DFT results

Tl2SnCl2F4 [C2/m], 119Sn Mössbauer spectrum
functional: r2SCAN+rVV10
isomer shift at Sn nuclei (CaSnO3 or SnO2 standard): 0.06 mm/s
Sn quadrupole splitting: -0.52 mm/s
EFG Vzz (Sn): 5.82 ×10²¹ V/m²
asymmetry parameter η of the Sn EFG tensor: 0.65

NiMnSnSe3 [P21/m], 119Sn Mössbauer spectrum
functional: r2SCAN+rVV10
isomer shift at Sn nuclei (CaSnO3 or SnO2 standard): 2.95 mm/s
Sn quadrupole splitting: 1.54 mm/s
EFG Vzz (Sn): -18.6 ×10²¹ V/m²
asymmetry parameter η of the Sn EFG tensor: 0.02

Ba2In2Sn [C2/m], tin-119 Mössbauer spectra
functional: r2SCAN
isomer shift at Sn nuclei (CaSnO3 or SnO2 standard): 1.94 mm/s
Sn quadrupole splitting: 0.78 mm/s
EFG Vzz (Sn): -9.31 ×10²¹ V/m²
asymmetry parameter η of the Sn EFG tensor: 0.21

C8H4O4Sn [C2], tin-119 Mössbauer spectra
functional: r2SCAN+rVV10
isomer shift at Sn nuclei (CaSnO3 or SnO2 standard): 3.44 mm/s
Sn quadrupole splitting: 1.77 mm/s
EFG Vzz (Sn): -20.8 ×10²¹ V/m²
asymmetry parameter η of the Sn EFG tensor: 0.39